Calculated properties

Q: What does r2SCAN+rVV10 with HSE06 band edges give for PtSe<sub>2</sub>/arsenene bilayer?
A: The electron barrier from the lower sheet into the upper is -0.419 eV.

Task: estimate the r2SCAN+rVV10 with HSE06 band edges result for HfSeS on WTeSe.
Answer: electron barrier from the lower sheet into the upper -0.794 eV

Task: estimate the r2SCAN+rVV10 with HSE06 band edges result for PtTe2 on HfS2 (remark: unreliable, as it has next to no gap).
Answer: electron barrier from the lower sheet into the upper 0.711 eV

Q: What does r2SCAN+rVV10 with HSE06 band edges give for In2Se3-oct/HfS<sub>3</sub> bilayer?
A: The electron barrier from the lower sheet into the upper is -0.737 eV.

Q: What does r2SCAN+rVV10 with HSE06 band edges give for SnS<sub>2</sub>/Mo<sub>0.75</sub>W<sub>0.25</sub>S<sub>2</sub> bilayer?
A: The electron barrier from the lower sheet into the upper is -0.838 eV.

Task: estimate the r2SCAN+rVV10 with HSE06 band edges result for HfSeS/WS<sub>2</sub> bilayer.
Answer: electron barrier from the lower sheet into the upper -0.915 eV

Q: What does r2SCAN+rVV10 with HSE06 band edges give for MoO<sub>3</sub>/ZrNCl bilayer (remark: unreliable, as it has next to no gap)?
A: The electron barrier from the lower sheet into the upper is -2.063 eV.

Q: What does r2SCAN+rVV10 with HSE06 band edges give for phosphorene/PtSe<sub>2</sub> bilayer?
A: The electron barrier from the lower sheet into the upper is 0.229 eV.

Task: estimate the r2SCAN+rVV10 with HSE06 band edges result for HfSSe/Mo<sub>0.75</sub>W<sub>0.25</sub>Se<sub>2</sub> bilayer.
Answer: electron barrier from the lower sheet into the upper -1.002 eV

Task: estimate the r2SCAN+rVV10 with HSE06 band edges result for WSi<sub>2</sub>N<sub>4</sub>/PtS<sub>2</sub> bilayer.
Answer: electron barrier from the lower sheet into the upper 1.306 eV

Q: What does r2SCAN+rVV10 with HSE06 band edges give for WSi2N4 on HfSe2?
A: The electron barrier from the lower sheet into the upper is 1.806 eV.

Q: What does r2SCAN+rVV10 with HSE06 band edges give for WSSe/MoSe<sub>2</sub> bilayer?
A: The electron barrier from the lower sheet into the upper is 0.492 eV.